Calculated properties

TiMo6Se6S2 in #148
functional: r2SCAN
highest magnetic moment on any atom: 1.28 μ_B
saturation magnetisation μ_0M_s: 0.00 T
magnitude of the spin polarization at the Fermi level: 0.00 %
E(lowest non-FM order) − E(FM): -18 meV per magnetic atom

Pd2SnS12 (palladium tin sulfide) in #2
functional: r²SCAN+rVV10
ρ_calc: 3.44 g cm⁻³
energy above the lowest-energy combination of other phases: 64 meV atom⁻¹
crystal binding energy relative to isolated atoms: 3.46 eV/atom

Mg2In2S5 (magnesium indium sulfide) in #164
functional: r²SCAN+rVV10
average volume per atom: 22.2 Å^3/atom

Co4NiPt3 intermetallic in #139
functional: r2SCAN
net spin moment: 1.25 μB/atom

Cu4OI2 in #12
functional: r²SCAN+rVV10
E_form: -0.16 eV/atom

NiIn2GeO6 in #20
functional: r²SCAN+U
ρ_calc: 6.31 g cm⁻³
energy above the lowest-energy combination of other phases: 30 meV atom⁻¹

Na5LiB6O12 in #5, (20-1) face
functional: r2SCAN
surface energy per unit area: 0.35 J/m2

Zr6MnTe2 in P-62m, j: 1.0, double counting: fixed, bands: r2scan, kelvin: 600
functional: r²SCAN+DMFT at 600 K with J = 1 eV and a fixed double counting, paramagnetic
band gap of the paramagnetic state from DMFT: 0.0 eV
largest instantaneous local magnetic moment along one axis from DMFT: 2.54 μ_B

Cs3BaInSn3 in C2/c
functional: r2SCAN
net spin moment: 0.00 μB/atom

La2FeMoO6 in P21/c
functional: HSE06
highest magnetic moment on any atom: 3.96 μ_B
saturation magnetisation μ_0M_s: 0.18 T

Na2ZrO3 (sodium zirconium oxide) in #15
functional: HSE06
average volume per atom: 12.5 Å^3/atom

YNiCoO4 (yttrium nickel cobalt oxide) in #14
functional: r²SCAN+U
E_form: -2.13 eV/atom